Calculated properties

When the reaction O-[C4H12NSi]* + Ru(dmpd)2 → O-Ru(dmpd)* + [C4H12NSi]dmpd (Ru(dmpd)2 = bis(2,4-dimethylpentadienyl)ruthenium) at a full inhibitor layer of bis(dimethylamino)dimethylsilane (bound by SiMe2(NMe2)2 + H* → SiC4H12N* + C2H7N; 0.7 per nm²) on model SiOCH: methylated a-SiO2, 2.8 Si-CH3 nm⁻², 1.4 OH nm⁻² (supercell area of 1.45 nm²) is calculated with HSE06-D3(BJ)//r2SCAN+rVV10 (remark: not checked against measurements; from a constrained structure, not a true saddle; one patch of a glass that a learned potential made; the slab may have a lower form), the transition-state energy relative to the separated reactants is 4.34 eV and the ETS − EIS, with the adsorbed state as initial state (IS) is 5.15 eV.